Calculated properties

gas-phase dissociative electron attachment e⁻ + Co(acac)(CO) → Co(CO) + acac⁻, acac: acetylacetonato by ωB97M-V//ωB97X-D3(BJ) (remark: not checked against measurements; spin-contaminated) -> thermochemical threshold E$_{th}$(0 K) 1.80 eV
amorphous InGaZnO4 with 6.9 OH per nm², reaction O-H* + O-WCl4* → (O)2WCl3* + HCl (later ligand exchange; following O-H* + WCl5 → O-WCl4* + HCl; the grafted W is bonded to one O and one OH of the surface), 1.16 nm² cell by r²SCAN+rVV10 (remark: this method missed its lab check on barriers; may be largely strain; one patch of a glass that a learned potential made; other bonds change too; the initial surface has a lower form; the reference surface relaxed to a lower form; the saddle covers only part of the step; the starting fragment isn't quite the equation's) -> activation energy 0.59 eV
individual Ir atom on the (111) surface of Au by r²SCAN+rVV10 (remark: functionals disagree on its spin) -> distance to the closest Au atom at the energetically most favorable site 2.55 Å, h$_{ad}$ at the global-minimum site (zero at the clean surface's outermost atom) 1.75 Å, Bader charge in the most favourable adsorption site 0.03 e, absolute value of the Hirshfeld-projected spin moment on the adatom, most stable site 1.38 μ_B, energy cost of moving from the fcc to the hcp hollow 0.085 eV
bare Cu(111), surface Cu atom (bonded to 9 Cu, and to Al of the adsorbate; level with the adsorbate-free surface's top heavy atom; one of 3 alike) beside intact adsorbed AlMe, coverage 1.14 per nm² by RPBE ΔSCF on r²SCAN+rVV10 geometries (remark: its lab check passed, but had no case like this) -> Cu 2p3/2 core-level binding energy relative to E$_{F}$ (calibrated against one experimental peak) 932.98 eV, copper 2p3/2 core-electron binding energy shift (ΔCEBE) from the same level in the substrate 0.17 eV